First-principles data

monoclinic HfO₂, Bi_Hf, most stable configuration of each charge state by DFT-HSE06 (remark: not checked against measurements) -> formation energy change ΔE_form at the VBM for defect charge +1 and a -1.5% hydrostatic change in cell volume 41 meV, formation energy change ΔE_form at the VBM for defect charge +1 and a +1.5% hydrostatic change in cell volume -66 meV, formation energy at -2% (001) biaxial strain relative to the unstrained crystal, charge state +1, Fermi level at the valence band maximum -52 meV, formation energy at +2% (001) biaxial strain relative to the unstrained crystal, charge state +1, Fermi level at the valence band maximum -39 meV, strain-induced shift in formation energy for charge state q = +1 with EF at the valence band maximum, uniaxial stress along [100], ε = -1% -24 meV, strain-induced shift in formation energy for charge state q = +1 with EF at the valence band maximum, uniaxial stress along [100], ε = +1% 19 meV
C54 TiSi₂ (space group Fddd, orthorhombic), Mo_Ti by DFT-PBEsol (remark: not checked against measurements) -> ΔEf at a hydrostatic volume change ΔV/V0 = -1.5% -36 meV, ΔEf at a hydrostatic volume change ΔV/V0 = +1.5% 38 meV, formation energy shift under -2% in-plane biaxial strain on (001) -86 meV, formation energy shift under +2% in-plane biaxial strain on (001) 76 meV, formation energy change ΔE_form (uniaxial stress ∥ [100], -1% strain) -17 meV, formation energy change ΔE_form (uniaxial stress ∥ [100], +1% strain) 17 meV
β-Ga₂O₃ (space group C2/m, monoclinic), Pt_Ga, most stable configuration of each charge state by DFT-HSE06 (remark: not checked against measurements) -> formation energy change ΔE_form at the VBM for defect charge -1 and a -1.5% hydrostatic change in cell volume 157 meV, formation energy change ΔE_form at the VBM for defect charge -1 and a +1.5% hydrostatic change in cell volume -154 meV, formation energy at -2% (001) biaxial strain relative to the unstrained crystal, charge state -1, Fermi level at the valence band maximum 290 meV, formation energy at +2% (001) biaxial strain relative to the unstrained crystal, charge state -1, Fermi level at the valence band maximum -448 meV, strain-induced shift in formation energy for charge state q = -1 with EF at the valence band maximum, uniaxial stress along [100], ε = -1% -8 meV, strain-induced shift in formation energy for charge state q = -1 with EF at the valence band maximum, uniaxial stress along [100], ε = +1% 4 meV
Ge, P_Ge-P_Ge complex, most stable configuration of each charge state by DFT-HSE06 -> ΔEf (q = 0) at a hydrostatic volume change ΔV/V0 = -1.5% -13 meV, ΔEf (q = 0) at a hydrostatic volume change ΔV/V0 = +1.5% 10 meV, change in defect formation energy at -2% biaxial strain in the (001) plane, most favorable orientation, charge state 0 -70 meV, change in defect formation energy at +2% biaxial strain in the (001) plane, most favorable orientation, charge state 0 -20 meV, formation energy at -1% strain under [110] uniaxial stress relative to the unstrained crystal, charge state 0, energetically most favourable orientation -73 meV, formation energy at +1% strain under [110] uniaxial stress relative to the unstrained crystal, charge state 0, energetically most favourable orientation -71 meV
hexagonal La₂O₃ (space group P3̄m1, trigonal), V_O-Al_La complex, most stable configuration of each charge state by DFT-HSE06 (remark: not checked against measurements) -> ΔEf (q = 0) at a hydrostatic volume change ΔV/V0 = -1.5% -21 meV, ΔEf (q = 0) at a hydrostatic volume change ΔV/V0 = +1.5% -5 meV, change in defect formation energy at -2% biaxial strain in the (001) plane for charge state 0 -460 meV, change in defect formation energy at +2% biaxial strain in the (001) plane for charge state 0 255 meV, formation energy at -1% strain under [100] uniaxial stress relative to the unstrained crystal, charge state 0, energetically most favourable orientation -45 meV, formation energy at +1% strain under [100] uniaxial stress relative to the unstrained crystal, charge state 0, energetically most favourable orientation 18 meV
bixbyite In₂O₃, N_O-F_O complex, most stable configuration of each charge state by DFT-HSE06 (remark: the supercell may bias an open shell's anisotropy; not checked against measurements) -> formation energy change ΔE_form at the VBM for defect charge +1 and a -1.5% hydrostatic change in cell volume 76 meV, formation energy change ΔE_form at the VBM for defect charge +1 and a +1.5% hydrostatic change in cell volume -76 meV, change in defect formation energy at +1% strain under uniaxial stress along [110] for charge state +1, most favorable orientation, Fermi level at the VBM -52 meV
CuAu-I ordered InGaAs₂, Ga_As, chemically ordered alloy, most stable configuration at every charge state by DFT-HSE06 (remark: not checked against measurements) -> formation energy change ΔE_form at the VBM for defect charge -1 and a -1.5% hydrostatic change in cell volume 24 meV, formation energy at -2% (001) biaxial strain relative to the unstrained crystal, charge state -1, Fermi level at the valence band maximum -138 meV
AlN, Li_Al-C_N complex, most stable configuration of each charge state by DFT-HSE06 (remark: the pair may not be bound; not checked against measurements) -> formation energy change ΔE_form at the VBM for defect charge -3 and a -1.5% hydrostatic change in cell volume 187 meV, formation energy change ΔE_form at the VBM for defect charge -3 and a +1.5% hydrostatic change in cell volume -201 meV, formation energy at -2% (001) biaxial strain relative to the unstrained crystal, charge state -3, Fermi level at the valence band maximum 1110 meV, formation energy at +2% (001) biaxial strain relative to the unstrained crystal, charge state -3, Fermi level at the valence band maximum -1211 meV, strain-induced shift in formation energy for charge state q = -3 with EF at the valence band maximum, uniaxial stress along [100], ε = -1% 213 meV, strain-induced shift in formation energy for charge state q = -3 with EF at the valence band maximum, uniaxial stress along [100], ε = +1% -221 meV
rutile GeO₂ (space group P4₂/mnm, tetragonal), Ti_Ge, most stable configuration of each charge state by DFT-HSE06 (remark: the supercell may bias an open shell's anisotropy; not checked against measurements) -> formation energy change ΔE_form at the VBM for defect charge -1 and a -1.5% hydrostatic change in cell volume 143 meV, formation energy change ΔE_form at the VBM for defect charge -1 and a +1.5% hydrostatic change in cell volume -136 meV, formation energy at -2% (001) biaxial strain relative to the unstrained crystal, charge state -1, Fermi level at the valence band maximum 197 meV, formation energy at +2% (001) biaxial strain relative to the unstrained crystal, charge state -1, Fermi level at the valence band maximum -122 meV, strain-induced shift in formation energy for charge state q = -1 with EF at the valence band maximum, uniaxial stress along [100], ε = -1% 29 meV, strain-induced shift in formation energy for charge state q = -1 with EF at the valence band maximum, uniaxial stress along [100], ε = +1% -16 meV
GaN, V_N-P_N complex, most stable configuration of each charge state by DFT-HSE06 (remark: not checked against measurements) -> ΔEf (q = 0) at a hydrostatic volume change ΔV/V0 = -1.5% 222 meV, ΔEf (q = 0) at a hydrostatic volume change ΔV/V0 = +1.5% -227 meV, change in defect formation energy at -2% biaxial strain in the (001) plane for charge state 0 332 meV, change in defect formation energy at +2% biaxial strain in the (001) plane for charge state 0 -448 meV, formation energy at -1% strain under [100] uniaxial stress relative to the unstrained crystal, charge state 0, energetically most favourable orientation 9 meV, formation energy at +1% strain under [100] uniaxial stress relative to the unstrained crystal, charge state 0, energetically most favourable orientation -98 meV
monoclinic ZrO2 (space group P21/c), Ir on Zr's site, in its lowest form at each charge by DFT-HSE06 (remark: the spin is unsure; the supercell may bias an open shell's anisotropy; not checked against measurements) -> formation energy change ΔE_form at the VBM for defect charge +1 and a -1.5% hydrostatic change in cell volume -23 meV, formation energy change ΔE_form at the VBM for defect charge +1 and a +1.5% hydrostatic change in cell volume 12 meV, formation energy at -2% (001) biaxial strain relative to the unstrained crystal, charge state +1, Fermi level at the valence band maximum -398 meV, formation energy at +2% (001) biaxial strain relative to the unstrained crystal, charge state +1, Fermi level at the valence band maximum 236 meV, strain-induced shift in formation energy for charge state q = +1 with EF at the valence band maximum, uniaxial stress along [100], ε = -1% -43 meV, strain-induced shift in formation energy for charge state q = +1 with EF at the valence band maximum, uniaxial stress along [100], ε = +1% 42 meV
theta-Al₂O₃, V_Al-N_O complex, most stable configuration of each charge state by DFT-HSE06 (remark: the supercell may bias an open shell's anisotropy; not checked against measurements) -> ΔEf (q = 0) at a hydrostatic volume change ΔV/V0 = -1.5% 42 meV, ΔEf (q = 0) at a hydrostatic volume change ΔV/V0 = +1.5% -52 meV, change in defect formation energy at -2% biaxial strain in the (001) plane for charge state 0 -212 meV, change in defect formation energy at +2% biaxial strain in the (001) plane for charge state 0 153 meV, formation energy relative to the unstrained crystal at -1% strain under [100] uniaxial stress, defect charge 0 -45 meV, formation energy relative to the unstrained crystal at +1% strain under [100] uniaxial stress, defect charge 0 47 meV
C (space group Fd3̄m, cubic), O_C-Al_C complex, most stable configuration of each charge state by DFT-HSE06 -> formation energy change ΔE_form at the VBM for defect charge -1 and a -1.5% hydrostatic change in cell volume 498 meV, formation energy change ΔE_form at the VBM for defect charge -1 and a +1.5% hydrostatic change in cell volume -490 meV, formation energy relative to the unstrained crystal at -2% biaxial strain in the (001) plane, most stable orientation, defect charge -1, Fermi energy at the valence band edge 428 meV, formation energy relative to the unstrained crystal at +2% biaxial strain in the (001) plane, most stable orientation, defect charge -1, Fermi energy at the valence band edge -1681 meV, change in defect formation energy at -1% strain under uniaxial stress along [110] for charge state -1, most favorable orientation, Fermi level at the VBM 28 meV, change in defect formation energy at +1% strain under uniaxial stress along [110] for charge state -1, most favorable orientation, Fermi level at the VBM -529 meV
Si, Ru_Si, most stable configuration of each charge state by DFT-HSE06 -> ΔEf (q = 0) at a hydrostatic volume change ΔV/V0 = -1.5% -28 meV, ΔEf (q = 0) at a hydrostatic volume change ΔV/V0 = +1.5% 27 meV, change in defect formation energy at -2% biaxial strain in the (001) plane for charge state 0 -58 meV, change in defect formation energy at +2% biaxial strain in the (001) plane for charge state 0 37 meV, formation energy relative to the unstrained crystal at -1% strain under [110] uniaxial stress, defect charge 0 -12 meV, formation energy relative to the unstrained crystal at +1% strain under [110] uniaxial stress, defect charge 0 9 meV
wurtzite ZnO (space group P63mc), Cu on Zn's site, in its lowest form at each charge by DFT-HSE06 (remark: not checked against measurements) -> ΔEf (q = 0) at a hydrostatic volume change ΔV/V0 = -1.5% -3 meV, ΔEf (q = 0) at a hydrostatic volume change ΔV/V0 = +1.5% 2 meV, change in defect formation energy at -2% biaxial strain in the (001) plane for charge state 0 33 meV, change in defect formation energy at +2% biaxial strain in the (001) plane for charge state 0 -40 meV, formation energy at -1% strain under [100] uniaxial stress relative to the unstrained crystal, charge state 0, energetically most favourable orientation 3 meV, formation energy at +1% strain under [100] uniaxial stress relative to the unstrained crystal, charge state 0, energetically most favourable orientation -8 meV
zircon (ZrSiO₄), V_O, most stable configuration of each charge state by DFT-HSE06 (remark: not checked against measurements) -> ΔEf (q = 0) at a hydrostatic volume change ΔV/V0 = -1.5% -74 meV, ΔEf (q = 0) at a hydrostatic volume change ΔV/V0 = +1.5% 61 meV, change in defect formation energy at -2% biaxial strain in the (001) plane for charge state 0 -122 meV, change in defect formation energy at +2% biaxial strain in the (001) plane for charge state 0 40 meV, formation energy at -1% strain under [100] uniaxial stress relative to the unstrained crystal, charge state 0, energetically most favourable orientation -30 meV, formation energy at +1% strain under [100] uniaxial stress relative to the unstrained crystal, charge state 0, energetically most favourable orientation 13 meV